Calculated properties

Y2Ni3Cu in P63/mmc
functional: hybrid DFT (HSE06)
remark: doubtful: it includes the strain energy of another functional's geometry
ΔHf: -0.30 eV per atom

ScIn3GaN5 in R3m
functional: hybrid DFT (HSE06)
calculated largest gap near EF: 1.454 eV
calculated gap between the highest occupied and lowest unoccupied levels: 1.454 eV

Pd8Cd7AuBi2 in C2
functional: DFT (PBEsol)
D_calc: 11.77 g cm⁻³
avg. NN distance rNN: 2.816 Å
unit-cell parameter a: 9.974 Å
cell parameter along the b axis: 9.053 Å
lattice constant c: 7.618 Å
interaxial angle β in the conventional cell: 112.4 degrees

YRh2Ga2, (100) film, about 8 Å thick (on the ordered crystal's own axes), with Ge for the outermost Ga
functional: DFT (r2SCAN)
mean density of states in a window of roughly ±0.2 eV centred on EF: 0.611 states/eV per atom

Ti2ZrMoC4 in R3m, neutral Mo on the Zr site, 32-atom cell
functional: BLYP
mean density of states in a window of roughly ±0.4 eV centred on EF: 0.334 states/eV per atom

Ga4N3P in R3m, neutral P vacancy, 32-atom cell
functional: DFT (r2SCAN)
mean density of states in a window of roughly ±0.4 eV centred on EF: 0.119 states/eV per atom

Ag2AsS3 in Imm2, (010)-oriented surface, 5.7 Å film
functional: DFT (LDA)
remark: doubtful: it includes the strain energy of another functional's geometry
specific surface energy: 0.38 J/m2

Ca2MgZn4Al3 in C222, Si substituting for Al (5-fold site), 1 in 9
functional: DFT (PBEsol)
mean density of states in a window of roughly ±0.4 eV centred on EF: 0.406 states/eV per atom

Sn4GeSe10 in C2/m
functional: DFT (LDA)
calculated energy gap: 0.00 eV

NiAlP, (110)-oriented slab, about 12 Å thick (on the ordered crystal's own axes), with Ga for the outermost Al
functional: hybrid DFT (HSE06)
workfunction: 4.51 eV

Th5Pb3 in P63/mcm, Mg atom occupying a Pb lattice site, 1 in 12
functional: DFT (r2SCAN)
unit-cell parameter a: 9.546 Å
lattice constant c: 6.511 Å
average bond length at the dopant site (11 nearest neighbors): 3.452 Å
change in cell volume per atom: -0.261 %

Sc12In3Sn in P4/mmm, Cd atom occupying an In lattice site (site 1 of 2), 1 in 6
functional: HSE12s
mean density of states in a window of roughly ±0.4 eV centred on EF: 1.268 states/eV per atom

Rh5Pt3 in P4/mmm, (110)-oriented surface, 3.8 Å film
functional: optB88-vdW
workfunction: 5.84 eV

TiTa2Ru4Al in R-3m
functional: DFT (PBEsol)
ΔHf: -0.63 eV per atom

Cs3RbS2 in P-4m2, neutral S vacancy, 24-atom cell, from the pure elements
functional: r2SCAN+D3(BJ)
E_f: 4.42 eV

monoclinic AlNbO4
functional: hybrid DFT (HSE06)
Al–neighbour distance averaged over the 6 closest atoms: 1.910 Å